{"formula": "ordered Ga₀.₅Al₀.₅Sb", "sg": "No. 115", "case": "Nb substitutional on Al (Nb(Al)), an ordered alloy", "xc": "DD-RSH-CAM", "sole stable charge state [e]": 0.00}
{"formula": "BiSbTe₃", "sg": "No. 10", "case": "La substitutional on Sb (La(Sb)), an ordered alloy", "xc": "HSE06", "remark": "this method missed its lab check", "sole stable charge state [e]": 0.00}